compound & space group & system & functional & remark & result \\
\hline
MgBi2 & I4_122, #98 & - & HLE17 & - & electron effective mass m* 0.09 mₑ \\
GaAlAsSb & R3m, #160 & +4.5% shear deformation between [11-20] and [0001] & PBEsol0 & - & theoretical energy band gap 1.07 eV \\
Li2InAlS4 & I-42m, #121 & - & r2SCAN+D3(BJ)-ATM & - & hole effective mass (harmonic mean over directions) 1.358 mₑ \\
MgY2ScAs & P4/mmm & - & HSE & - & bulk elastic modulus 57 GPa \\
CaPb2SnTe4 & P4/mmm, #123 & - & TPSS & - & V/N 34.0 Å^3/atom \\
Li4Be4AsP3 & Imm2, #44 & - & HSE12 & - & bulk elastic modulus 58 GPa \\
Ag2CdGeTe4 & I-42m, #121 & - & r²SCAN & without LO-TO splitting & top zone-centre optical mode 220 cm⁻¹ \\
WTiNb2C4 & Pmm2, #25 & - & HSE & - & theoretical energy band gap 0.00 eV \\